First-principles data

Compound & Space group & Functional & Remark & Lattice thermal conductivity anisotropy κ_max/κ_min at 300 K (r2SCAN+U, BTE) & Lattice thermal conductivity along the least conductive direction at 300 K (BTE, r2SCAN+U) [W/m-K] & Isotropically averaged lattice contribution to the thermal conductivity at 300 K (DFT+U, r2SCAN functional) [W/m-K] \\
\hline
Ba3CdCo2O6 & C2 & Boltzmann equation in r2SCAN+U & without scattering by spins & 1.14 & 1.22 & 1.34 \\
infinite-layer CaCuO2 & - & Boltzmann equation in r2SCAN+U & without scattering by spins & 1.49 & 7.58 & 10.1 \\